At the MACE-MPA-0 (machine-learned potential) level, L10 GaTi (+2.4% uniaxial strain parallel to [001]) shows a lowest ω_opt(Γ) (< 0 if imaginary) of 152.9 1/cm. According to SevenNet-0 (machine-learned potential), Ni6CoMn in #123 has a lowest ω_opt(Γ) (< 0 if imaginary) of 132.3 1/cm.